compound & space group & functional & remark & result \\
\hline
CaYGa3 & Cmcm & r2SCAN & - & elastic constant (C11) 88.2 GPa; elastic constant (C12) 29.6 GPa; elastic constant (C13) 30.0 GPa; elastic constant (C22) 118 GPa; elastic constant (C23) 34.6 GPa; elastic constant (C33) 150 GPa \\
Sc$_4$CoGa$_3$ intermetallic & P4/mmm & r2SCAN & - & elastic constant (C11) 137 GPa; elastic constant (C12) 59.6 GPa; elastic constant (C13) 73.1 GPa; elastic constant (C33) 109 GPa; elastic constant (C44) 74.9 GPa; elastic constant (C66) 76.8 GPa \\
SbO$_2$ & Pna2$_1$ & r2SCAN & - & elastic constant (C11) 210 GPa; elastic constant (C12) 71.4 GPa; elastic constant (C13) 37.8 GPa; elastic constant (C22) 178 GPa; elastic constant (C23) 59.8 GPa; elastic constant (C33) 233 GPa \\
ScPtGa$_5$ intermetallic & P4/mmm & r2SCAN & - & elastic constant (C11) 172 GPa; elastic constant (C12) 42.6 GPa; elastic constant (C13) 76.6 GPa; elastic constant (C33) 165 GPa; elastic constant (C44) 29.5 GPa; elastic constant (C66) 28.5 GPa \\
CuSc$_2$InS$_4$ (copper scandium indium sulfide) & Cmcm & r2SCAN & - & elastic constant (C44) 27.0 GPa; elastic constant (C55) 33.9 GPa; elastic constant (C66) 47.0 GPa \\
BaSrMgF6 & P-31c & r2SCAN & - & elastic constant (C11) 95.4 GPa; elastic constant (C12) 54.0 GPa; elastic constant (C13) 43.4 GPa; elastic constant (C33) 48.0 GPa; elastic constant (C44) 31.6 GPa; elastic constant (C15) 8.6 GPa \\
Sc$_6$Zn$_5$Al intermetallic & Cmmm & r2SCAN & - & elastic constant (C11) 166 GPa; elastic constant (C12) 13.0 GPa; elastic constant (C13) 64.8 GPa; elastic constant (C22) 170 GPa; elastic constant (C23) 64.0 GPa; elastic constant (C33) 118 GPa \\
FeIr & C2/m & r2SCAN & - & elastic constant (C11) 378 GPa; elastic constant (C12) 133 GPa; elastic constant (C13) 166 GPa; elastic constant (C22) 413 GPa; elastic constant (C23) 205 GPa; elastic constant (C33) 377 GPa \\
beta-HfB$_2$O$_5$ & - & r2SCAN & - & elastic constant (C44) 159 GPa; elastic constant (C55) 138 GPa; elastic constant (C66) 134 GPa; elastic constant (C15) -28.0 GPa; elastic constant (C25) -1.1 GPa; elastic constant (C35) -27.6 GPa \\
HfMnAl$_2$ intermetallic & Cmcm & r2SCAN & - & elastic constant (C44) 78.1 GPa; elastic constant (C55) 123 GPa; elastic constant (C66) 68.0 GPa \\
Mn$_2$Pt$_4$Cu$_3$ intermetallic & C2/m & r2SCAN & - & elastic constant (C44) 104 GPa; elastic constant (C55) 61.2 GPa; elastic constant (C66) 93.8 GPa; elastic constant (C15) 26.5 GPa; elastic constant (C25) 4.2 GPa; elastic constant (C35) -22.6 GPa \\
Ti3Ir2Ge3 & P-62m & r2SCAN & - & elastic constant (C11) 277 GPa; elastic constant (C12) 110 GPa; elastic constant (C13) 97.3 GPa; elastic constant (C33) 310 GPa; elastic constant (C44) 82.2 GPa \\
Ta5Ru3 & Cmmm & r2SCAN & - & elastic constant (C44) 144 GPa; elastic constant (C55) 94.9 GPa; elastic constant (C66) 96.2 GPa \\
BaSr$_2$Fe$_2$N$_4$ (barium strontium iron nitride) & Immm & r2SCAN & elastically unstable & elastic constant (C11) 124 GPa; elastic constant (C12) 27.8 GPa; elastic constant (C13) 56.4 GPa; elastic constant (C22) 134 GPa; elastic constant (C23) 43.0 GPa; elastic constant (C33) 155 GPa \\
Ti$_2$Pd$_2$Sn intermetallic & R$\bar{3}$m & r2SCAN & - & elastic constant (C11) 237 GPa; elastic constant (C12) 116 GPa; elastic constant (C13) 91.6 GPa; elastic constant (C33) 244 GPa; elastic constant (C44) 41.5 GPa; elastic constant (C14) -43.4 GPa \\
Sr$_6$ZnIr$_2$O$_{12}$ (strontium zinc iridium oxide) & C2/m & r2SCAN & - & elastic constant (C44) 63.1 GPa; elastic constant (C55) 62.7 GPa; elastic constant (C66) 77.4 GPa; elastic constant (C15) -0.7 GPa; elastic constant (C25) -0.9 GPa; elastic constant (C35) 1.2 GPa \\